DFT results

When Ru substituting for Al at the Σ5 (310)[001] symmetric tilt grain boundary in CsCl-type RhAl (substituting for Al 1.9 Å from the boundary plane, one solute atom per 0.84 nm²) is calculated with r²SCAN (remark: not checked against measurements; a lower, rearranged form isn't counted), the impurity segregation energy with respect to a substitutional lattice site in bulk RhAl (negative if bound) is -0.53 eV.